Formula	Symmetry	Method	Remark	Result	expt.
Mn4FeIr3H	P4/mmm	DFT-r2SCAN	-	max. atomic moment 3.16 Bohr magnetons; volume magnetization μ_0M 0.24 T; magnitude of the spin polarisation P at the Fermi energy 1 %; FM stabilisation energy against the most favourable competing order -186 meV per magnetic atom	-
manganic fluoride (MnF3)	R-3c, no. 167	DFT-r2SCAN	-	max. atomic moment 3.36 Bohr magnetons; volume magnetization μ_0M 0.86 T; magnitude of the spin polarisation P at the Fermi energy 100 %	MnF3 (monoclinic, C2/c): ordered moment 4 μB (for Mn, 4.2 K)
KAg8Mn4Cl24	C2/m	r2SCAN+U+rVV10	the magnetic order is undecided	max. atomic moment 4.45 Bohr magnetons; volume magnetization μ_0M 0.00 T; magnitude of the spin polarisation P at the Fermi energy 0.0 %; FM stabilisation energy against the most favourable competing order -1 meV per magnetic atom	-
CsAgMnF6	Imma	r2SCANh	-	max. atomic moment 2.83 Bohr magnetons; volume magnetization μ_0M 0.24 T; FM stabilisation energy against the most favourable competing order 6 meV per magnetic atom	-
RuVO5	Imma	r2SCAN+U	-	max. atomic moment 0.89 Bohr magnetons; volume magnetization μ_0M 0.00 T; FM stabilisation energy against the most favourable competing order -83 meV per magnetic atom	-
Mn3O2S	C222_1, no. 20	DFT-PBE	-	max. atomic moment 3.58 Bohr magnetons; volume magnetization μ_0M 0.00 T; FM stabilisation energy against the most favourable competing order -428.4 meV per magnetic atom	-
manganese beryllium phosphide MnBe2P2	P4_2/nmc, no. 137	r2SCAN+rVV10	-	max. atomic moment 3.94 Bohr magnetons; volume magnetization μ_0M 0.00 T; FM stabilisation energy against the most favourable competing order -216 meV per magnetic atom	-
As3Co8O16	P-1, no. 2	r2SCAN+U	-	max. atomic moment 2.91 Bohr magnetons; volume magnetization μ_0M 0.00 T	-
MnSnCl4	Fdd2	r2SCAN+U	-	max. atomic moment 4.50 Bohr magnetons; volume magnetization μ_0M 0.00 T; FM stabilisation energy against the most favourable competing order -12 meV per magnetic atom	-
Li2NiF5	Cm	r2SCAN+U	-	max. atomic moment 0.92 Bohr magnetons; volume magnetization μ_0M 0.00 T; FM stabilisation energy against the most favourable competing order -51.6 meV per magnetic atom	-
HNbO4V	Cc, no. 9	r2SCAN+rVV10	-	max. atomic moment 1.89 Bohr magnetons; magnitude of the spin polarisation P at the Fermi energy 100 %; FM stabilisation energy against the most favourable competing order 4 meV per magnetic atom	-
cesium chromium selenide CsCr5Se8	C2/m, no. 12	DFT-r2SCAN	the magnetic order is undecided	max. atomic moment 2.99 Bohr magnetons; volume magnetization μ_0M 0.55 T; FM stabilisation energy against the most favourable competing order 2.7 meV per magnetic atom	-